ZrHfCN (P4/mmm) was studied in PET-OMat-S (machine-learned potential), where its lowest optical phonon at the zone centre (negative if imaginary) equals 182.1 cm⁻¹.
Mg₂Ni₃B (R3̄m, no. 166) was studied in SevenNet-0 (machine-learned potential), where its lowest optical phonon at the zone centre (negative if imaginary) equals 42.60 cm⁻¹.